Computed values

According to DFT (r2SCAN), HfZr<sub>2</sub>TiN [#123] has a heat of formation of -0.8 eV per atom.
According to r2SCAN+rVV10, AuPaCl6 [P-1] has a heat of formation of -1.7 eV per atom.
According to DFT (r2SCAN), Sr2AgGe [P21/m] has a heat of formation of -0.5 eV per atom.
At the DFT (r2SCAN) level, Pt5Ag7 [Pm] shows a heat of formation of 0.0 eV per atom.
At the DFT (r2SCAN) level, VCr<sub>2</sub>Fe [#216] shows a heat of formation of 0.1 eV per atom.
According to r2SCAN+U, In3UI7 [P1] has a heat of formation of -0.8 eV per atom.
At the DFT (r2SCAN) level, HfIrZn [Cmcm] shows a heat of formation of -0.8 eV per atom.
According to DFT (r2SCAN), SrMgAg<sub>5</sub> [#119] has a heat of formation of -0.2 eV per atom.
According to DFT (r2SCAN), Tb2Te4O11 [C2/c] has a heat of formation of -2.0 eV per atom.
At the DFT (r2SCAN) level, LaPtAl<sub>4</sub> [#63] shows a heat of formation of -0.8 eV per atom.
At the r2SCAN+U+rVV10 level, Ag<sub>5</sub>NiCl<sub>12</sub> [#12] shows a heat of formation of -0.5 eV per atom.
At the r2SCAN+rVV10 level, Sn<sub>3</sub>O<sub>2</sub>F<sub>2</sub> [#62] shows a heat of formation of -1.8 eV per atom.
According to r2SCAN+rVV10, C12H8Ag3N3O7 [P-1] has a heat of formation of -0.2 eV per atom.
According to DFT (r2SCAN), SrCaCuGeSi<sub>2</sub> [#69] has a heat of formation of -0.6 eV per atom.
According to r2SCAN+U, NiV<sub>2</sub>O<sub>4</sub>(SeO<sub>3</sub>)<sub>2</sub> [#2] has a heat of formation of -1.6 eV per atom.
According to DFT (r2SCAN), CrRh<sub>6</sub>Al [#123] has a heat of formation of -0.3 eV per atom.
At the DFT (r2SCAN) level, Y<sub>5</sub>InGe<sub>2</sub> [#140] shows a heat of formation of -0.8 eV per atom.
At the r2SCAN+U level, Fe<sub>2</sub>OF<sub>3</sub> [#8] shows a heat of formation of -2.3 eV per atom.
According to DFT (r2SCAN), Sc<sub>3</sub>Fe<sub>2</sub>RhGe<sub>3</sub> [#38] has a heat of formation of -0.7 eV per atom.
At the r2SCAN+rVV10 level, K<sub>2</sub>UNpS<sub>6</sub> [#14] shows a heat of formation of -1.6 eV per atom.
At the DFT (r2SCAN) level, Ba<sub>2</sub>Au<sub>3</sub>Zn<sub>4</sub>Al [#115] shows a heat of formation of -0.5 eV per atom.
According to DFT (r2SCAN), Zr<sub>6</sub>FePd<sub>2</sub> [#189] has a heat of formation of -0.3 eV per atom.
At the r2SCAN+rVV10 level, CsErTa<sub>6</sub>Br<sub>18</sub> [#163] shows a heat of formation of -1.3 eV per atom.
According to r2SCAN+U, BaVO(H<sub>2</sub>PO<sub>4</sub>)(PO<sub>4</sub>)·H<sub>2</sub>O [#14] has a heat of formation of -2.2 eV per atom.
At the DFT (r2SCAN) level, Ag<sub>3</sub>Zn<sub>7</sub> [#12] shows a heat of formation of 0.0 eV per atom.
According to DFT (r2SCAN), FeRu2Ir [Pnma] has a heat of formation of 0.0 eV per atom.
At the r2SCAN+rVV10 level, Sr<sub>3</sub>CaY<sub>3</sub>Te<sub>8</sub> [#166] shows a heat of formation of -1.8 eV per atom.
According to r2SCAN+rVV10, WMoSe<sub>3</sub>S [#156] has a heat of formation of -0.7 eV per atom.
At the DFT (r2SCAN) level, Y<sub>2</sub>NiRh [#38] shows a heat of formation of -0.6 eV per atom.
At the DFT (r2SCAN) level, Nd3Co11B4 [P6/mmm] shows a heat of formation of -0.2 eV per atom.
According to DFT (r2SCAN), YPdSi [Imm2] has a heat of formation of -1.0 eV per atom.
According to r2SCAN+U, Cs<sub>3</sub>Rb<sub>3</sub>NiF<sub>8</sub> [#166] has a heat of formation of -2.8 eV per atom.